HSE06 hybrid DFT predicts that a Si dangling bond (backed by three Si, a model of the Pb1 centre) near the interface of SiO2 on Si(001) (model 4) (0.8 Å into the Si from interface 2) (remark: one site in one model; this method failed its lab check) has a vertical (Franck–Condon) transition level from charge state 0 to -1, above EV of Si of 1.33 eV, an E(q = -1, geometry of q = 0) − E(q = -1, relaxed geometry) of 0.30 eV, a vertical (Franck–Condon) transition level from charge state -1 to 0, above EV of Si of 0.59 eV, an E(q = 0, geometry of q = -1) − E(q = 0, relaxed geometry) of 0.44 eV and a configuration-coordinate difference ΔQ between the 0 and -1 charge states of 3.1 amu^½ Å.